DFT results

When Mo2W3Ta2 (space group R-3m, No. 166) is calculated with EAM (force field), the volume per atom is 16 Å³ per atom.

When AlPt2Mg (space group P4/mmm, No. 123) is calculated with r2SCAN meta-GGA, the ρ(300 K) is 4 μΩ cm.

We ran DFT (PBEsol) on CaCsP (space group P4/nmm, No. 129) ((001) in-plane biaxial strain of +1%, no out-of-plane cell relaxation) and found that its E(ε) − E(0) is 1.189 meV/atom and its avg. in-plane stress (+ = tension) is 0.559 GPa.

When Ni2Lu2Te (space group P-6m2, No. 187) is calculated with HSE12s, the calculated band gap is 0.0 eV.

When Mg3ZnO4 (space group P-43m) (at 4 GPa) is calculated with DFT (PBEsol), the volume per atom is 12 Å³ per atom.

We ran PET-OMat-S (machine-learned potential) on AuPtRhMn (space group Pmmm, No. 47) and found that its volume per atom is 15 Å³ per atom.

We ran SOGGA on CoSnGe (space group F-43m, No. 216) and found that its E_form is -0.2 eV per atom.

We ran DFT (PBEsol) on Ir2LaMgGe2 (space group P-3m1, No. 164) and found that its E_form is -0.7 eV per atom.